Simulation summary

| Crystal | System | Method | Remark | Core-level Al 2p binding-energy shift (relative to the perfect crystal) [eV] |
|---|---|---|---|---|
| sapphire (aluminium oxide) | yttrium incorporated on the aluminum sublattice paired with a hydrogen interstitial defect, charge +1, atom: Al with 6 O at 1.78 to 2.19 Å, 2.1 Å from the defect | HSE06 ΔSCF on r2SCAN geometries | such values missed their lab check, which had only other elements | 0.60 |